Crystal & Space group & Case & Functional & Valence band maximum below the vacuum level [eV] \\
\hline
zirconium(IV) oxide (ZrO$_2$) & P4$_2$/nmc, tetragonal & (100) face, film 7.2 angstroms in thickness & HSE06@PBE & 7.07 \\
In2AlP2Sb & Imm2 & (100) surface, 10.5 Å film & PBE0@PBE & 5.63 \\
skippenite (Bi$_2$Se$_2$Te) & - & free-standing 2D crystal, 3-layer slab & HSE06@PBE & 5.68 \\
PbS$_3$Zr(010) & Pnma, orthorhombic & film 5.6 angstroms in thickness & HSE06@PBE & 6.03 \\
ZnGeN2 & P3m1 & (11-20) surface, 6.4 Å film & GGA-PBE & 5.37 \\
La2WO6 & R-3 & (11-20) surface, 9.6 Å film & HSE06@PBE & 6.99 \\
MgZn2O3 & Immm & (001) surface, 9.0 Å film & GGA-PBEsol & 5.82 \\
InGaN2 & Pmc21 & (010) surface, 17.5 Å film & GGA-PBEsol & 5.17 \\